Simulation summary

formula & space group & system & theory & adsorption energy of O by RPBE [eV] \\
\hline
Ga₂Nb₂GeSi (001) surface & Pmma & slab: large & RPBE & 0.21 \\